- hexagonal TiAl (P-6m2), W substitutional on Ti (WTi), 1 in 18: MACE-MPA-0 (machine-learned potential) substitution energy E_sub 0.31 eV
- trigonal CdZn2S2Se (P3m1), Al substitutional on Zn (AlZn) (next to 3 S and 1 Se), 1 in 8: GGA-PBEsol substitution energy E_sub 0.68 eV